DFT results

Formula, Method, Result, experimental value
K2V3O8 fresnoite, r²SCAN+DMFT at 600 K with no U on the anions, photon energy at which an insulator's absorption reaches 5 per μm by DMFT 2.0 eV; solar absorptance of an insulator's 200 nm film by DMFT 39 %; absorption coefficient at 633 nm by DMFT 5.0 per μm; reflectance at 633 nm by DMFT 12 %, -
brunogeierite (Fe2GeO4), PBEsol+DMFT at 600 K with no U on the anions, photon energy at which an insulator's absorption reaches 5 per μm by DMFT 3.0 eV; absorption coefficient at 633 nm by DMFT 0.8 per μm; reflectance at 633 nm by DMFT 14 %; gap of the paramagnet in DMFT's optics 0.7 eV; solar absorptance of an insulator's 200 nm film by DMFT 20 %, "optical gap = 2.3 eV (spinel, single crystal, approximate, optical absorption edge)"